Q: What does DFT-LDA give for a Bi_Te center (next to 4 Y) in SrY₂Te₄ (space group No. 63) (1 in 16) (remark: doubtful: the moment doesn't fit the electron count, so bands are partly filled on this k-mesh)?
A: The total magnetization of the cell is 0.663 μB and the largest on-site spin moment is 0.122 μB.

Task: estimate the BEEF-vdW result for a Pd_Au center in AuCu₃ (space group No. 47) (1 in 8) (remark: doubtful: it includes the strain energy of another functional's geometry).
Answer: ΔE_sub -0.38 eV

Task: estimate the r2SCAN meta-GGA result for a C_N center in ZrNb₂N₃ (space group No. 155) (4.17% C).
Answer: N(E) within ~0.4 eV of EF 0.338 states/eV per atom

Task: estimate the r2SCAN meta-GGA result for a Hg_Ag center in Au₆Ag₂Zn₃ (space group No. 12) (1 in 6).
Answer: ΔE_sub 0.39 eV

Task: estimate the r2SCAN meta-GGA result for a (110)-oriented surface of Ba₂LaAu (space group No. 99) (8.3 Å film).
Answer: average nearest-neighbour interatomic distance 3.403 Å, film thickness (nucleus to nucleus) 6.619 Å and minimum atomic pair distance r_min 3.005 Å

Q: What does HSE06+D3(BJ) give for a Se_Te⁰ center (site 3 of 3) in Hf₂TaSe₃Te₃ (space group No. 156) (36-atom cell)?
A: The N(E) within ~0.4 eV of EF is 0.282 states/eV per atom.

Task: estimate the PBEsol+DMFT result for a 2D slab of Hf₂VSnS₈ (space group No. 10) (1 layer).
Answer: highest long-lived on-site d-electron moment in the paramagnetic (PM) phase 1.091 μB, max. instantaneous d moment 1.846 μB and mass enhancement m*/m 3.082

Q: What does DFT (PBEsol) give for a Ga_Mg center in antifluorite dimagnesium carbide (1 in 16)?
A: The calculated widest DOS gap near the Fermi level EF is 0.691 eV and the calculated gap between the highest occupied and lowest unoccupied levels is 0.000 eV.

Q: What does r2SCAN meta-GGA give for a (100)-oriented film of Nb₂Se (about 14 Å thick, with Ta for the outermost Nb)?
A: The N(E) within ~0.2 eV of EF is 0.451 states/eV per atom.

Q: What does r2SCAN meta-GGA give for Zr substituting for Ti in TiV (space group P4/nmm) (1 in 16)?
A: The N(E) within ~0.4 eV of EF is 1.463 states/eV per atom.

Task: estimate the PET-OMat-S (machine-learned potential) result for Zr₁₂Ir₂Te₃Se (space group No. 174).
Answer: transverse wave speed cT in a polycrystalline solid 2.228 km/s and Debye temperature from elastic constants 267.4 K

Q: What does HSE06 hybrid DFT give for HfCoAl (space group No. 157)?
A: The N(E) within ~0.4 eV of EF is 0.476 states/eV per atom.

Task: estimate the HSE06 hybrid DFT result for an As_O center (site 4 of 5) in strontium pyrotantalate (space group No. 63) (1 in 28).
Answer: calculated gap between the highest occupied and lowest unoccupied levels 1.563 eV, total magnetization of the cell 1 μB and largest on-site spin moment 0.459 μB

Q: What does DFT (PBEsol) give for ordered CdSe₀.₅S₀.₅ (space group No. 156)?
A: The reciprocal of the direction-averaged inverse hole effective mass is 0.221 m₀.

Q: What does HSEsol+SOC give for a (100)-oriented surface of In₂BiO₅ (space group No. 15) (10.3 Å film) (remark: doubtful: the cells may differ in a second way, such as a distortion that only some of them made, so their differences needn't come from the stated change)?
A: The calculated electronic band gap is 0.00 eV.

Q: What does DFT-LDA give for an Al_Zr⁰ center (14-fold site) in Zr₆FeAl₂ (space group No. 189) (27-atom cell, from the pure elements) (remark: doubtful: it includes the strain energy of another functional's geometry)?
A: The formation enthalpy is -0.23 eV.

Task: estimate the HSE03 result for a (010)-oriented surface of YScFe₂CGe₂ (space group No. 8) (7.7 Å film).
Answer: N(E) within ~0.2 eV of EF 0.380 states/eV per atom, near-EF spin polarization 23.56 % and largest on-site spin moment 2.226 μB

Task: estimate the SG4 result for the (10-10) surface of YCuIn (space group P-62m) (19.3 Å film).
Answer: vacuum work function 3.24 eV

Task: estimate the SOGGA11 result for a Hᵢ⁰ center in Sr₄HfO₆ (space group No. 167) (44-atom cell) (remark: doubtful).
Answer: total magnetization of the cell 0.999 μB

Task: estimate the DFT (PBEsol) result for the (100) surface of NaLiZnO2 (space group C2/m) (5.3 Å film).
Answer: IP 3.90 eV

Q: What does DFT (PBEsol) give for a Lu_Ti center in ilmenite nickel(II) titanate (1 in 8) (remark: not the ground state)?
A: The total magnetization of the cell is 15 μB and the largest on-site spin moment is 1.490 μB.

Q: What does MACE-MPA-0 (machine-learned potential) give for Ba₄Al₃InSn₄H₄ (space group No. 156)?
A: The V/N is 25.0 Å3/atom.

Task: estimate the DFT (PBEsol) result for MgLu2TiO6 (space group P21/c).
Answer: calculated electronic band gap 3.34 eV

Task: estimate the DFT-LDA result for a P_C center in SrHfB₂C₂ (space group No. 164) (1 in 8) (remark: doubtful: it includes the strain energy of another functional's geometry).
Answer: ΔE_sub 0.76 eV